Calculated properties

U2Sn2S7 [Imm2] / HSE06 (remark: HSE06 closes the semilocal gap, though in our runs on magnetic salts it nearly always widened so narrow a gap, so its electrons may have settled in another state) / theoretical E_gap 0.00 eV
CsLa2CuTeS3 [Cmcm] / HSE06 / theoretical E_gap 2.24 eV
NaAcOBr2 [P4/nmm] / HSE06 / theoretical E_gap 5.52 eV
PdAu6 [P4/mmm] / r2SCAN / theoretical E_gap 0.00 eV